Calculated properties

Q: What does r²SCAN+rVV10 give for rutile-structured TiO2 with 1 dysprosium substituted for titanium and 1 interstitially incorporated hydrogen per 8 formula units (lowest arrangement found, stress-free, space group P1, the ideal rutile cell's axes a ≤ b) (remark: not checked against measurements; undoped rutile TiO2 comes out much too soft; includes local shifts around the defects)?
A: The average polar displacement of Ti along a is 0.078 Å, the average b-axis polar displacement of titanium atoms is 0.050 Å and the average polar shift of Ti in the c direction is 0.012 Å.

Task: estimate the r²SCAN+rVV10 result for rutile-type TiO2 with 1 Be and 2 Ta substituted on the Ti sublattice per 8-formula-unit cell (lowest arrangement found, stress-free, space group Cm, the ideal rutile cell's axes a ≤ b) (remark: not checked against measurements; the rutile cell is partly reconstructed; undoped rutile TiO2 comes out much too soft; includes local shifts around the defects).
Answer: average polar displacement of Ti along a 0.029 Å, average b-axis polar displacement of titanium atoms 0.013 Å and average polar shift of Ti in the c direction 0.000 Å

Task: estimate the LDA result for rutile-type TiO2 with 1 Zr substituted for Ti per 8 formula units ((110) film at -2% biaxial strain, space group Imm2, the ideal rutile cell's axes a ≤ b) (remark: not checked against measurements; for one orientation of the dopants; undoped rutile TiO2 comes out much too soft; includes local shifts around the defects).
Answer: average polar displacement of Ti along a 0.016 Å, average b-axis polar displacement of titanium atoms 0.016 Å and average polar shift of Ti in the c direction 0.000 Å

Task: estimate the GGA-PBEsol result for SrTiO3 with the perovskite structure ((110) film clamped to the lattice of SrMoO3, space group P1, pseudocubic axes a ≤ b) (remark: not checked against measurements; omits the quantum motion that keeps real SrTiO3 non-polar).
Answer: average polar displacement of Ti along a 0.070 Å, average b-axis polar displacement of titanium atoms 0.072 Å and average polar shift of Ti in the c direction 0.094 Å